We ran PET-OMat-S (machine-learned potential) on ordered Pb2SnSe0.5S0.5Te2 in Cm and found that its bulk modulus is 26 GPa.